formula  space group  case  functional  remark  defect formation energy [eV]
cubic Bi2K  Fd-3m, #227  neutral interstitial Bi, Bi-rich environment, 24 atoms per supercell  DFT (PBEsol)  doubtful: it includes the strain energy of another functional's geometry  2.04
monoclinic Al2In3P3As2  Cm, #8  neutral P on the In site (site 2 of 3), pure-element reservoirs, 30-atom supercell  DFT (PBEsol)  -  2.23